According to r2SCAN, Ba2CuAl [R3m] has a density of 3.785 g/cm³, a mean distance to the nearest neighbour of 3.022 Å, a lattice constant a of 4.540 Å, a lattice constant c of 26.93 Å and a mean distance from the Al site to its 3 nearest neighbours of 2.621 Å.

According to r2SCAN, Pb5Se4Te [R3m] has a density of 6.207 g/cm³, a mean distance to the nearest neighbour of 2.880 Å, a lattice constant a of 4.223 Å, a lattice constant c of 76.86 Å and a mean distance from the Pb site to its 4 nearest neighbours of 3.059 Å.

At the r2SCAN level, TiNb3W2Al2 [I4mm] shows a density of 9.314 g/cm³, a mean distance to the nearest neighbour of 2.776 Å, a lattice constant a of 4.670 Å, a lattice constant c of 12.23 Å, a mean distance from Ti to its 14 nearest neighbours of 2.972 Å and a mean distance from Nb to its 14 nearest neighbours of 2.977 Å.

At the HSE06 level, NaFe2IO6 [R3] shows a density of 4.890 g/cm³, a mean distance to the nearest neighbour of 1.931 Å, a lattice constant a of 5.452 Å, a lattice constant c of 14.15 Å and a mean distance from the Na site to its 6 nearest neighbours of 2.461 Å.

According to r2SCAN, NbW3 [P4/mmm] has a density of 16.36 g/cm³, a mean distance to the nearest neighbour of 2.760 Å, a lattice constant a of 3.193 Å, a lattice constant c of 6.417 Å and a mean distance from the Nb site to its 8 nearest neighbours of 2.788 Å.

According to r2SCAN, CdRuF6 [R-3] has a density of 4.886 g/cm³.

According to r2SCAN, SrCu3Ag2 [P6/mmm] has a density of 7.567 g/cm³, a mean distance to the nearest neighbour of 2.725 Å, a lattice constant a of 5.419 Å, a lattice constant c of 4.263 Å and a mean distance from the Cu site to its 8 nearest neighbours of 2.677 Å.

At the r2SCAN level, Cu2HgGeTe3Se [Cm] shows a density of 6.565 g/cm³, a mean distance to the nearest neighbour of 2.519 Å, a lattice constant a of 8.607 Å, a lattice constant b of 8.625 Å, a lattice constant c of 7.249 Å and a β of the conventional cell of 125.9 °.

At the PBEsol level, AgCuV2O4 [P-6m2] shows a density of 6.456 g/cm³, a mean distance to the nearest neighbour of 1.961 Å, a lattice constant a of 2.777 Å, a lattice constant c of 12.99 Å and a mean distance from the V site to its 6 nearest neighbours of 1.961 Å.

At the r2SCAN level, Zn3CdAs4O14 [P1] shows a density of 5.104 g/cm³, a mean distance to the nearest neighbour of 1.747 Å, a lattice constant a of 5.400 Å, a lattice constant b of 5.537 Å, a lattice constant c of 9.577 Å and a mean distance from Zn to its 5 nearest neighbours of 2.075 Å.

According to r2SCAN, CdHg3TeSSe2 [Amm2] has a density of 7.149 g/cm³, a mean distance to the nearest neighbour of 2.634 Å, a lattice constant a of 4.391 Å, a lattice constant b of 8.781 Å, a lattice constant c of 12.43 Å and a mean distance from the Hg site to its 4 nearest neighbours of 2.689 Å.

According to r2SCAN, Mg2PbSe4 [I-42m] has a density of 4.601 g/cm³, a mean distance to the nearest neighbour of 2.589 Å, a lattice constant a of 5.994 Å, a lattice constant c of 11.49 Å and a mean distance from the Pb site to its 4 nearest neighbours of 2.649 Å.

At the r2SCAN level, ZrCuIn5 [P4/mmm] shows a density of 7.939 g/cm³, a mean distance to the nearest neighbour of 2.833 Å, a lattice constant a of 4.439 Å, a lattice constant c of 7.738 Å and a mean distance from the Cu site to its 8 nearest neighbours of 2.711 Å.

According to r2SCAN, MgCd4Te2S3 [Cm] has a density of 4.809 g/cm³, a mean distance to the nearest neighbour of 2.574 Å, a lattice constant a of 22.42 Å, a lattice constant b of 4.337 Å, a lattice constant c of 6.088 Å and a β of the conventional cell of 105.7 °.

According to HSE06, RbCdIrBr6 [P312] has a density of 4.536 g/cm³, a mean distance to the nearest neighbour of 2.634 Å, a lattice constant a of 6.911 Å, a lattice constant c of 7.696 Å and a mean distance from Br to its 2 nearest neighbours of 2.639 Å.

According to HSE06, Ir2P2TeS [P2_1] has a density of 10.03 g/cm³, a mean distance to the nearest neighbour of 2.323 Å, a lattice constant a of 5.850 Å, a lattice constant b of 5.857 Å, a lattice constant c of 5.857 Å and a β of the conventional cell of 91.51 °.